When the reaction Mo(CO)5* + H2 → Mo(CO)5(H2) (which leaves the surface) on methylated amorphous SiO2 (a model of SiOCH), with 2.8 Si-CH3 and 1.4 OH per nm², carrying the product of Mo(CO)6 → Mo(CO)5* + CO (1.45 nm² surface unit cell) is calculated with r2SCAN+rVV10 (remark: not checked against measurements; one patch of a glass that a learned potential made; the slab may have a lower form), the reaction barrier from the adsorbed state is 0.48 eV, the E_TS relative to the separated reactants is 0.39 eV, the reaction energy to the adsorbed products, relative to the separated reactants is -0.03 eV, the ΔE_r for non-interacting reactants going to non-interacting products is 0.45 eV and the gaseous product desorption energy is 0.49 eV.
We ran rev-vdW-DF2//r2SCAN+rVV10 on the reaction MoH2(C5H5)* + H2 → MoH3(C5H5)* + H* (with that H on an atom that held the fragment) on amorphous Si3N4 with 4.3 NH2 and 4.3 NH per nm², carrying the product of N-H* + MoCp2H2 → N-MoH2(C5H5)* + CpH (1.16 nm² surface unit cell) (remark: not checked against measurements; includes a rearrangement of the surface; its edge-sharing tetrahedra may be unusually reactive; one patch of a glass that a learned potential made; the slab has a lower form) and found that its reaction barrier from the adsorbed state is 0.76 eV.
We ran rev-vdW-DF2//r2SCAN+rVV10 on the reaction C3H9Si* → CH3* + C2H6Si* at a full inhibitor layer of (dimethylamino)trimethylsilane (bound by SiMe3(NMe2) → SiC3H9* + C2H6N*; 1.3 per nm²) on bare C54-TiSi2(001) (1.57 nm² cell) (remark: r2SCAN+rVV10 missed its lab check on layers' densities and losses; the slab has a lower form) and found that its activation energy E_a is 0.99 eV.
When the reaction C4H9S* + H* → BuSH at a full inhibitor layer of butanethiol (bound by BuSH + NH2* → C4H9S* + NH3; 3.8 per nm²) on aminated monoclinic HfO2(001), with 3.8 bridging NH2 and 3.8 bridging OH per nm² (1.06 nm² cell) is calculated with optB88-vdW//r2SCAN+rVV10 (remark: r2SCAN+rVV10 missed its lab check on layers' densities and losses; a lower path may exist; the slab has a lower form), the activation energy E_a is 0.93 eV.